Formula; Space group; Functional; Energy of formation [eV/atom]
Ca2TiPd3Sb4; P-4m2; DFT (r2SCAN); -0.76
RhCoTe6; R-3; DFT (r2SCAN); -0.16
MnSrS2; P2_1/c; DFT (r2SCAN); -1.76
ordered Hf0.5Ti0.5P; P-3m1; DFT (r2SCAN); -1.37